First-principles data

initially bare rutile TiO2(110), after replacing 0.9 O per nm² by 2 Br each, reaction O(surface) + 2 HBr(g) → 2 Br(surface) + H2O(g), 1.15 nm² cell; HSE06//r2SCAN+rVV10 (remark: not checked against measurements; a rebuilt layer, which a real surface needn't reach; sensitive to the slab's thickness); ΔE_r averaged over coverage from 0 to this value: -0.98 eV
LiTaO3 (R3c), LiNbO3-type structure, in tension along [10-10], other stresses relaxed; RPBE (remark: not checked against measurements); ε_eng at peak tensile stress: 6.2 %
a-InGaZnO (In:Ga:Zn = 4:1:1), O atom (bonded to 3 In and 1 Ga; 3.88 Å from the defect) at an O vacancy holding one H (charge -1; as H on metal; the missing O was bonded to 3 In and 1 Ga; nearest metals In at 1.6 Å, In at 1.7 Å, In at 2.5 Å, In at 3.3 Å and In at 3.4 Å); r2SCAN (remark: not checked against measurements; a learned potential made the glass; it may ionize in a larger cell; metals trap two of the electrons, and in HSE06 such forms are almost never as stable as charge +1; without the cell's charged background, about 0.2 eV higher per unit of positive charge; with the core hole its sign may differ); O 1s binding energy shift in the initial-state approximation, relative to the O mean in the pristine film: -0.10 eV; initial-state O 1s core-level binding energy shift relative to the same atom in the defect-free structure: -0.08 eV
tetragonal BaTiO3 (P4mm), interstitial Na; DD-RSH-CAM (remark: the perfect host is probably unstable at 0 K; a lower state may be missing; this method missed its lab check); (0/+1) defect level above the top of the valence band: 3.62 eV; (0/+1) defect level below the bottom of the conduction band: 0.72 eV